First-principles data

Task: estimate the r²SCAN result for YCu3Ga4 (space group P4/mmm).
Answer: ε″ (interband, 0.5 eV) 70, ε″ (interband, 0.75 eV) 44, ε″ (interband, 1 eV) 27, ε″ (interband, 1.25 eV) 18, ε″ (interband, 1.5 eV) 20 and ε″ (interband, 2 eV) 16

Q: What does r²SCAN give for ZnRuO4 (space group P2/c)?
A: The zinc 3d occupation number per atom is 9.9, the occupied Zn 3d band centre relative to the VBM is -5.33 eV, the ruthenium 4d occupation number per atom is 5.4, the occupied Ru 4d band centre relative to the VBM is -4.93 eV, the oxygen 2p occupation number per atom is 4.9 and the occupied O 2p band centre relative to the VBM is -3.82 eV.